1. P63/mcm Ti5Si3(10-10) on P-31m CdAs2O6(10-10): r²SCAN+rVV10 closest atomic contact across the interface 1.95 Å, interface dipole potential -2.23 eV
2. NbO(110) covered by Co(0001): r²SCAN+rVV10 interfacial distance 1.92 Å
3. Pnma PtSi(011) on Fm-3m Au(111): r²SCAN+rVV10 W_sep 2.32 J m-2, closest atomic contact across the interface 2.38 Å, contact potential difference -0.13 eV
4. amorphous Sn0.8Zr0.2O2 on 4H-SiC: r²SCAN with hybrid band edges (remark: a learned potential made the glass; this method failed a lab check: barrier for electrons) conduction-band offset ΔEc (insulator minus the semiconductor) -1.672 eV
5. ML SnS/PtTe2 interface: r²SCAN+rVV10 work per unit area to rigidly separate the interface 0.356 J m-2, interlayer distance 3.238 Å, contact work function 4.400 eV, E_vac(with sheet) − E_vac(without sheet) -0.186 eV
6. ferroelectric orthorhombic ZrO2(100)/Ge2Sb2Te5(0001) interface: r²SCAN+rVV10 with HSE06 band edges valence band offset ΔEv (positive if lower in the substrate) -3.12 eV, conduction band offset ΔEc (positive if lower in the substrate) 2.04 eV
7. Ga(001) on top of Ca3Ti2O7(100): r²SCAN+rVV10 with HSE06 band edges (remark: this method failed a lab check: a barrier's change between two metals on one substrate) Schottky barrier height for electrons 0.43 eV, Schottky barrier height for holes 3.61 eV
8. Y3Ir on amorphous HfO2: r2SCAN meta-GGA (remark: a learned potential made the glass) workfunction of the detached gate metal 2.928 eV
9. Fm-3m Mg2Si(111) on Cmc21 Ca3Ti2O7(100): r²SCAN+rVV10 W_sep 1.27 J m-2, closest atomic contact across the interface 1.99 Å, interface dipole potential 1.62 eV
10. RhPb2 on AlSb(110): r2SCAN meta-GGA interfacial energy γ 0.32 J m-2
11. HfSiO4(101)/ML WS2 interface: r²SCAN+rVV10 (remark: this method missed its lab check) static εzz of the film (z along the normal) 11.5
12. TiGe2(010)/TmTl(111) interface: r²SCAN+rVV10 W_sep 2.72 J m-2, closest atomic contact across the interface 2.79 Å, contact potential difference 1.55 eV